Computed values

Ti₂Rh [I4/mmm], Lu-on-Ti substitution (Lu_Ti), 1 in 18 by SOGGA → energy of substitution 1.13 eV
Ca₂Ru₂O₇ [I4₁/amd], S-on-O substitution (S_O) (next to 4 Ca), 1 in 28 by DFT-PBEsol → energy of substitution 3.64 eV
TiPtS4 [P-3m1], Ga substituting for Pt, 1 in 6 by optB88-vdW (remark: doubtful: it includes the strain energy of another functional's geometry) → energy of substitution -0.12 eV
Pd₂Cu₁₃ [P1̄], Pt-on-Pd substitution (Pt_Pd), 1 in 4 by r2SCAN+SOC (remark: doubtful: it includes the strain energy of another functional's geometry) → energy of substitution -0.18 eV
Mg₂Sc₃Pd₃ [P6₃/mcm], Lu-on-Sc substitution (Lu_Sc), 1 in 12 by MACE-MPA-0 (machine-learned potential) → energy of substitution -0.14 eV
In2Ga6Se7S, I substituting for Se (site 1 of 7) in a sheet, 1 in 14 by DFT-r2SCAN → energy of substitution 1.72 eV
WAlO₄ [C2/m], Pb-on-Al substitution (Pb_Al), 1 in 6 by optB88-vdW (remark: doubtful: it includes the strain energy of another functional's geometry) → energy of substitution 7.46 eV
Zr₅Ru [C2/m], Ti-on-Zr substitution (Ti_Zr) (13-fold site), 1 in 30 by r2SCAN+SOC → energy of substitution 0.24 eV
B20 PtAl [P2₁3], Ru-on-Al substitution (Ru_Al), 1 in 16 by SevenNet-l3i5 (machine-learned potential) → energy of substitution 2.67 eV
Fe2TiO5 [C2/c], Ta substituting for Ti, 1 in 4 by r2SCAN+rVV10 → energy of substitution 0.65 eV
HfTiGe2O8 [Pm], F substituting for O (site 7 of 8), 1 in 32 by DFT-PBEsol → energy of substitution 0.03 eV
BaIrCu [C2/m], Ca-on-Ba substitution (Ca_Ba), 1 in 12 by PET-OMat-S (machine-learned potential) → energy of substitution -0.13 eV
monoclinic ZnAs₂, Cd-on-Zn substitution (Cd_Zn) (site 1 of 2), 1 in 16 by r2SCAN+D3(BJ)+SOC (remark: doubtful: it includes the strain energy of another functional's geometry) → energy of substitution 0.55 eV
TiCu₂Al [Fm3̄m], Ni-on-Cu substitution (Ni_Cu), 1 in 16 by DFT-r2SCAN → energy of substitution -0.72 eV
ferroelectric LiTaO3 [R3c], As substituting for Li, 1 in 8 by WC (remark: doubtful: it includes the strain energy of another functional's geometry) → energy of substitution 5.91 eV
Hg2CuTi-type Mn₂CoGa, Cr-on-Mn substitution (Cr_Mn) (next to 4 Co and 4 Mn), 1 in 16 by PET-OMat-S (machine-learned potential) → energy of substitution 0.25 eV
Ba₂Pd₄AuSn₃ [C222], Sb-on-Sn substitution (Sb_Sn) (5-fold site), 1 in 9 by DFT-r2SCAN → energy of substitution -0.43 eV
Ti5Si3 [P63/mcm], Al substituting for Si, 1 in 18 by DFT-r2SCAN → energy of substitution 1.36 eV
Tb₂NiAs₂ [P6₃/mmc], P-on-As substitution (P_As) (3-fold site), 1 in 12 by DFT-r2SCAN → energy of substitution -0.39 eV
La₂NiCuGe₂ [P6̄m2], Zr-on-La substitution (Zr_La), 1 in 8 by DFT-r2SCAN → energy of substitution 0.90 eV
SrCu₂O₄ [I4₁/a], Ni-on-Cu substitution (Ni_Cu), 1 in 8 by DFT-HSE06 → energy of substitution -1.33 eV
Ga₃Al₄P₆As [Cm], In-on-Ga substitution (In_Ga) (site 1 of 3), 1 in 9 by DFT-HSE06 (remark: doubtful: it includes the strain energy of another functional's geometry) → energy of substitution 0.44 eV
perovskite SrGeO₃, Ta-on-Sr substitution (Ta_Sr), 1 in 8 by DFT-PBEsol → energy of substitution 3.34 eV
Ir₃Si₂ [P3̄m1], Cu-on-Ir substitution (Cu_Ir) (11-fold site), 1 in 18 by DFT (LDA) (remark: doubtful: it includes the strain energy of another functional's geometry) → energy of substitution 1.49 eV
MgCd₂Hg₂Te₅ [Cm], Zn-on-Hg substitution (Zn_Hg) (site 1 of 2), 1 in 6 by r2SCAN+D3(BJ)-ATM → energy of substitution -0.70 eV
NiAs-type PtSn [P6₃/mmc], Ti-on-Pt substitution (Ti_Pt), 1 in 16 by SevenNet-0 (machine-learned potential) → energy of substitution 0.39 eV
15R-ZnS, Au-on-Zn substitution (Au_Zn) (site 4 of 5), 1 in 15 by DFT-PBEsol → energy of substitution 2.66 eV
MgAlB₄ [P6/mmm], In-on-Mg substitution (In_Mg), 1 in 4 by DFT-PBEsol (remark: doubtful) → energy of substitution 2.33 eV
β-V₂O₅, K-on-vanadium substitution (K_V) (9-fold site), 1 in 8 by BEEF-vdW (remark: doubtful: it includes the strain energy of another functional's geometry) → energy of substitution 6.81 eV
ilmenite ZnSnO₃, Ti-on-Sn substitution (Ti_Sn), 1 in 8 by DFT-PBEsol → energy of substitution -4.10 eV
BaNb₂O₆ [Pbam], Ru-on-Nb substitution (Ru_Nb), 1 in 8 by DFT-HSE06 → energy of substitution 7.11 eV
CaRuO₄ [I4₁/amd], Mg-on-Ca substitution (Mg_Ca), 1 in 6 by DFT-PBEsol → energy of substitution 2.17 eV